First-principles data

Compound  Space group  System  Functional  Result  experiment
PdIn  Pm-3m  -  DFT (r2SCAN)  theoretical band gap 0.00 eV  band gap = 0 eV (B2, a metal, no gap)
Sc4As3Se  Pm-3m, cubic  -  r2SCAN, with independent particles  extinction coefficient κ of the film at a wavelength of 365 nm 1.92; film refractive index at 365 nm 2.96  -
Mg5SeS4  I-4m2  temperature: 300, grain: 20  Boltzmann equation in PET-MAD, on a structure that the potential relaxed and DFT didn't  mean LTC at 300 K (phonon Boltzmann equation, machine-learned force field) 19.51 W m-1 K-1; lattice thermal conductivity (LTC) along the highest-LTC direction, MLFF-based BTE, 300 K 23.10 W m-1 K-1; smallest eigenvalue of κ_lat (ML potential, phonon BTE, T = 300 K) 12.32 W m-1 K-1; ratio of κ_L along the most conductive direction to that along the least conductive at 300 K (Boltzmann transport, ML interatomic potential) 1.88; orientation-averaged phonon thermal conductivity at 300 K excluding phonon-isotope scattering (BTE with MLIP force constants) 20.76 W m-1 K-1; avg. phonon linewidth/frequency (300 K, BTE, ML potential) 0.62 %  -
GaVO4  Pc, monoclinic  -  DFT (r2SCAN)  electronic part of the relative permittivity (ε_el) 2.83; min ω_opt(Γ) 60 1/cm; highest Γ-point phonon frequency including LO–TO splitting 1025 1/cm; average frequency of the IR-active modes 189 1/cm  -
NiCu3Ga4Al4  P-43m, cubic  -  DFT (r2SCAN)  spectral bandwidth of optical hyperbolicity 0.00 eV; CIELAB chroma 28; CIELAB L* 69; a* 20; CIE b* -19; smallest principal value of ħω_p 8.02 eV  -
C14 MgCo2  P63/mmc, hexagonal  j: 1.25, double counting: fixed, bands: r2scan, kelvin: 600  r2SCAN+DMFT at 600 K with J = 1.25 eV and a fixed double counting, paramagnetic, with an assumed rate for phonons  DMFT-calculated dc resistivity in the PM phase at 600 K 71 μΩ-cm  -
SrPbSn2  R-3m, rhombohedral  -  anisotropic Eliashberg theory in r2SCAN  anisotropic Migdal–Eliashberg critical temperature T_c calculated with r²SCAN 3.4 K  -
MgSi9C9  P3m1, trigonal  -  DFT (PBEsol)  modulus of rigidity 169 GPa; tensile modulus 396 GPa  -
Mg2BeSi3P6  I-42d, tetragonal  -  DFT (r2SCAN)  mass per unit volume 2.32 g/cc; formation energy with respect to competing phases 55 meV/atom; crystal binding energy relative to isolated atoms 3.91 eV/atom  -
CsKAl2O4  Pbca, orthorhombic  -  r2SCAN+rVV10  mass per unit volume 3.90 g/cc; formation energy with respect to competing phases 19 meV/atom; crystal binding energy relative to isolated atoms 5.40 eV/atom  -
Tl2GaSn(AsO4)3  P213  -  DFT (r2SCAN)  total magnetic moment per atom 0.00 μB/atom  -
AuAlSnTe4  C2, monoclinic  -  r2SCAN+rVV10  lattice contribution to the thermal conductivity along a at 300 K (Boltzmann transport, r2SCAN functional) 1.30 W m-1 K-1; κ_lat,b (300 K, BTE, r2SCAN) 1.92 W m-1 K-1; κ_L,c(300 K) from DFT (r2SCAN) + phonon BTE 0.56 W m-1 K-1; phonon mean free path at which the normalized cumulative κ_L reaches 0.5 (BTE with r2SCAN, T = 300 K) 20.7 nm; mean κ_lat at 300 K with no phonon–isotope scattering (r2SCAN phonon BTE) 1.27 W m-1 K-1; relative weight of four-phonon processes in the scattering of heat-conducting phonons at 300 K (r2SCAN Boltzmann transport) 14.5 %  -